We ran AM05 on IrPt3 (Pm-3m) (on the lattice of IrRh3) and found that its density of electronic states g(E) within roughly 0.2 eV on either side of the Fermi level is 1.292 states/eV per atom.
We ran HSE on BaLaAg2Zn2 (P-3m1) and found that its mean atomic volume is 27 Å3/atom.
When CaLaAgGa (F-43m) is calculated with HSE (remark: without LO-TO splitting), the maximum zone-center phonon frequency (no LO-TO splitting) is 170 cm⁻¹.
When Zr2FeZn3 (R-3m) is calculated with OFR2 (remark: doubtful: it includes the strain energy of another functional's geometry), the heat of formation is -0.2 eV per atom.
We ran GGA-PBEsol on Mg5SSe4 (I4/mmm) and found that its heat of formation is -1.3 eV per atom.
We ran r²SCAN on Co4PtNi (P6/mmm) (at 6 GPa) and found that its unit cell dimension a is 4.007 angstrom, its c-axis lattice parameter is 4.945 angstrom, its crystallographic density Dx is 11.82 g/cm^3, its avg. NN distance rNN is 2.367 angstrom, its minimum first-shell distance around Co is 2.314 angstrom and its distance from cobalt to the furthest atom in its first coordination sphere is 2.647 angstrom.
We ran HSE on Ga2Te2Se (I4_1md) and found that its crystallographic density Dx is 4.478 g/cm^3, its avg. NN distance rNN is 2.478 angstrom, its unit cell dimension a is 7.558 angstrom, its c-axis lattice parameter is 12.30 angstrom and its average bond length from Te to its 3 closest atoms is 2.669 angstrom.
When In3GaN2Sb2 (C2/m) is calculated with GGA-PBEsol, the heat of formation is 0.4 eV per atom.
We ran DD-RSH-CAM on CsIF (I4/mmm) and found that its calculated minimum direct band gap is 4.820 eV.
When ZrIrCoAl (F-43m) (+2.4% biaxial strain in the (001) plane, other dimensions held) is calculated with r²SCAN, the total magnetic moment per atom is 0.2 μB/atom.
When Sr2Bi2O2Te3 (C2/m) is calculated with GGA-PBEsol, the shear modulus (VRH average) is 18.82 GPa, the E_Hill is 47.97 GPa, the Poisson's ratio (Voigt–Reuss–Hill average) is 0.274, the longitudinal sound speed in the polycrystalline material is 2.987 km/s and the polycrystalline shear wave velocity is 1.666 km/s.
We ran GGA-PBEsol on Cs2PbZn2S4 (C2/m) and found that its direction-averaged hole mass mh (harmonic mean) is 1.135 mₑ, its shear modulus (VRH average) is 18.24 GPa, its E_Hill is 45.70 GPa, its Poisson's ratio (Voigt–Reuss–Hill average) is 0.253 and its longitudinal sound speed in the polycrystalline material is 3.304 km/s.
When Ni2GaAl (P6_3/mmc) is calculated with PET-OMat-S (machine-learned potential), the heat of formation is -0.5 eV per atom.
When LiCuZn2 (Immm) is calculated with PET-OMat-S (machine-learned potential), the heat of formation is -0.2 eV per atom.
We ran optPBE-vdW on HgZnSSe (R3m) (remark: without LO-TO splitting) and found that its maximum zone-center phonon frequency (no LO-TO splitting) is 271 cm⁻¹.
When Zn2SSe (P3m1) (at 4 GPa) is calculated with DD-r2SCANH, the calculated minimum direct band gap is 3.263 eV.
We ran HSE on InAl3BiAs3 (Pm) (remark: without LO-TO splitting) and found that its maximum zone-center phonon frequency (no LO-TO splitting) is 358 cm⁻¹.
We ran HSEsol+SOC on SrPt3Sn2 (P6/mmm) and found that its mean atomic volume is 20 Å3/atom.
We ran PET-OMat-S (machine-learned potential) on Ag2CdSnTe4 (I-42m) and found that its mean atomic volume is 35 Å3/atom.
We ran r²SCAN on CsCuS (Cmcm) (+2.4% uniaxial strain along [010]) and found that its calculated energy band gap is 1.8 eV.
When Mg2Zn2SnGeO8 (C2/m) is calculated with HSE12, the calculated minimum direct band gap is 4.670 eV.
When In2Se5S (P1) (-1% uniaxial strain along [001]) is calculated with LDA, the mean atomic volume is 26 Å3/atom.
We ran r²SCAN on NiAu2CuSn2 (Immm) (at 8 GPa) and found that its mean atomic volume is 17 Å3/atom.
We ran MS1 on Ta5Rh (C2/m) and found that its density of electronic states g(E) within roughly 0.2 eV on either side of the Fermi level is 0.557 states/eV per atom.
We ran GGA-PBEsol on MgZr2Sn (P4/mmm) and found that its lowest zone-centre optic mode frequency (negative when imaginary) is 134.9 cm⁻¹.
When Zr2S3Te (P3m1) (+1% biaxial strain in the (0001) plane, other dimensions held) is calculated with r2SCAN+rVV10 (remark: without LO-TO splitting), the maximum zone-center phonon frequency (no LO-TO splitting) is 322 cm⁻¹.
When Ga2GeSb2Te7 (P-3m1) is calculated with r²SCAN, the density of electronic states g(E) within roughly 0.4 eV on either side of the Fermi level is 0.293 states/eV per atom.
We ran r²SCAN on anatase-type TaNO (-3% biaxial strain in the (001) plane) and found that its strain energy is 27.12 meV atom⁻¹ and its ⟨σ∥⟩ (tension positive) is -10.30 GPa.
We ran GGA-PBEsol on Pd7Fe (Fm-3m) and found that its density of electronic states g(E) within roughly 0.2 eV on either side of the Fermi level is 1.279 states/eV per atom, its spin polarization near EF is -35.64 %, its shear modulus (VRH average) is 71.88 GPa, its E_Hill is 192.8 GPa, its elastic modulus C11 is 259.5 GPa and its elastic modulus C12 is 172.8 GPa.
We ran HSE on ScV3B8 (P6/mmm) and found that its density of electronic states g(E) within roughly 0.4 eV on either side of the Fermi level is 0.242 states/eV per atom.
When CdHgZn2Se4 (Cm) is calculated with PET-MAD-S 1.6+D3(BJ) (machine-learned potential) (remark: without LO-TO splitting), the maximum zone-center phonon frequency (no LO-TO splitting) is 213 cm⁻¹.
When GaAl2BN4 (I-4) (-1% biaxial strain in the (001) plane) is calculated with GGA-PBEsol, the unit cell dimension a is 4.192 angstrom, the c-axis lattice parameter is 8.462 angstrom, the crystallographic density Dx is 4.256 g/cm^3, the avg. NN distance rNN is 1.720 angstrom, the minimum first-shell distance around B is 1.612 angstrom and the distance from boron to the furthest atom in its first coordination sphere is 1.612 angstrom.